* Nb2Ru4CuAl3 (space group Amm2), -1.6% biaxial strain in the (010) plane: LDA density of states within about 0.2 eV of the Fermi level 0.546 states/eV per atom, energy relative to the unstrained cell 8.285 meV/atom, mean in-plane stress, positive in tension -6.168 GPa
* Cr2PI (space group Pmn2_1, #31), uniaxial [001] strain of +2%: GGA-PBE density of states within about 0.2 eV of the Fermi level 0.667 states/eV per atom, largest spin moment on one atom 3.088 μB, energy relative to the unstrained cell 1.400 meV/atom, uniaxial stress, positive in tension 1.135 GPa
* VMoS4 (space group P-6m2, #187), ε_biax = +3% in the (0001) plane, all other strains zero: PBE+D3(BJ) density of states within about 0.2 eV of the Fermi level 0.299 states/eV per atom, spin polarisation near the Fermi level -53.92 %, largest spin moment on one atom 0.762 μB, energy relative to the unstrained cell 23.01 meV/atom, mean in-plane stress, positive in tension 7.027 GPa
* Ti4BNS2 (space group P-3m1, #164): r²SCAN (remark: doubtful) density of states within about 0.2 eV of the Fermi level 0.187 states/eV per atom
* EuScAl8 (space group C2/m): GGA-PBEsol density of states within about 0.2 eV of the Fermi level 0.524 states/eV per atom, spin polarisation near the Fermi level 14.26 %, largest spin moment on one atom 6.671 μB
* Ga4P (space group P-43m, #215): GGA-PBEsol density of states within about 0.2 eV of the Fermi level 0.367 states/eV per atom
* GdZn2 (space group P6/mmm), at 3 GPa: GGA-PBEsol (remark: doubtful) density of states within about 0.2 eV of the Fermi level 0.760 states/eV per atom
* LaB6 (space group Pm-3m, #221), biaxial ε∥ = +3%, (001) plane: GGA-PBEsol density of states within about 0.2 eV of the Fermi level 0.138 states/eV per atom, energy relative to the unstrained cell 26.68 meV/atom, mean in-plane stress, positive in tension 13.41 GPa